Calculated properties

With r²SCAN, we obtain for Co4Ca4BC3 (I4mm, no. 107) a D(E) averaged from about 0.4 eV below to about 0.4 eV above EF of 0.468 states/eV per atom and an E_mix (ref. CaCoC and CaCoB, both P4/nmm) of 6.710 meV per atom.
Calculations on Mg4IrCu (I422) with GGA-PBEsol yield a D(E) averaged from about 0.4 eV below to about 0.4 eV above EF of 0.288 states/eV per atom.
Calculations on Co on the Pd site (Co_Pd) in InPdTi6 (Pm-3, no. 200) (1 in 4) with HSE yield a D(E) averaged from about 0.4 eV below to about 0.4 eV above EF of 0.724 states/eV per atom.
With GFN1-xTB (tight binding), we obtain for Pb on the Sn site (Pb_Sn) in Pt4SnSe10 (P-3m1, no. 164) (1 in 4) a D(E) averaged from about 0.4 eV below to about 0.4 eV above EF of 0.277 states/eV per atom.